First-principles data

Calculations on Cd8Se3Te5 (P3m1) with DFT-PBEsol yield a lowest optical phonon at the zone centre (negative if imaginary) of 14.85 cm⁻¹, a mean lattice thermal conductivity at 300 K of 3.171 W/(m K), a lattice thermal conductivity across the c axis at 300 K of 3.276 W/(m K), a lattice thermal conductivity along the c axis at 300 K of 2.962 W/(m K) and a mean lattice thermal conductivity at 300 K with a single isotope of each element of 3.209 W/(m K).
Calculations on CaPdGa2Si (I4mm) with DFT-PBEsol yield a lowest optical phonon at the zone centre (negative if imaginary) of 117.4 cm⁻¹.
With PET-MAD-S 1.6 (machine-learned potential), we obtain for orthorhombic hafnium disulfide (Pbca, no. 61) a lowest optical phonon at the zone centre (negative if imaginary) of 57.31 cm⁻¹.
Calculations on L12 Pt3Sn (Pm-3m) (+0.5% biaxial strain in the (111) plane) with vdW-DF-C09 yield a lowest optical phonon at the zone centre (negative if imaginary) of 90.38 cm⁻¹.